MgAg2Ga6 in P6/mmm by DFT (r2SCAN) → bare intraband plasma frequency ħω_p 8.99 eV, lowest principal unscreened plasma frequency 8.76 eV, energy of the lowest-lying plasmon 12.82 eV, −ε_1/ε_2 at 633 nm 2.3, α_s (opaque sample) 13 %, visible light transmission (VLT) through a 10 nm film 15 %